{"compound": "Cl at the (11-22)[1-100] symmetric tilt grain boundary in hcp Ru", "system": "substituting for Ru 1.7 Å from the boundary plane, one solute atom per 0.95 nm²", "method": "r2SCAN", "remark": "this method missed its lab check", "segregation energy ΔE_seg from a bulk Ru substitutional site (negative if bound) [eV]": -0.15}